Simulation summary

## MoB3 in R-3m
r²SCAN results
permittivity at 633 nm (ε1): 13
permittivity at 633 nm (ε2): 15

## LuNiGe3 in Cmmm
r²SCAN results
mean Bader basin volume (Lu): 15.0 Å³
mean Bader basin volume (Ni): 14.0 Å³
mean Bader basin volume (Ge): 19.2 Å³